Calculated properties

Calculations on LiRhF4 (I4_1md) with HSE06 yield a calculated band gap of 3.75 eV. With r2SCAN+rVV10, we obtain for Cs2ZnBr4 (Pnma) a calculated band gap of 4.49 eV.